[PET-OMAD-S (machine-learned potential)] sodium strontium silver chloride (NaSr2AgCl6) (R3) (remark: without LO-TO splitting): top zone-centre optical mode = 214 cm⁻¹
[r2SCAN+SOC] intermetallic YScAl6 (P-6m2): mean atomic volume = 18.5 Å³/atom
[GGA-PBEsol] BaSr5Se3Te3 (Cm) (remark: doubtful): electron effective mass m* = 0.36 m_0
[AM05] Sr2HgO2Cl2 (C2/m), +0.5% (001) biaxial strain: calculated min. direct gap = 3.802 eV
[GGA-PBEsol] cadmium zinc telluride (Cd4Zn3Te7) (R3m): mh* (harmonic average over directions) = 0.183 m_0, GH = 17.09 GPa, isotropic Young's modulus in the Voigt–Reuss–Hill (VRH) scheme = 45.41 GPa, elastic tensor component C11 = 69.34 GPa, elastic tensor component C12 = 31.42 GPa
[r²SCAN] AlBPSb (P3m1), -1% biaxial strain in the (0001) plane: mean atomic volume = 19.2 Å³/atom
[GGA-PBEsol] SnSTe (I212121), -3% uniaxial strain along [100] (remark: without LO-TO splitting): top zone-centre optical mode = 314 cm⁻¹
[HISS+SOC] Cu2In2STeSe2 (C2): electron effective mass m* = 0.13 m_0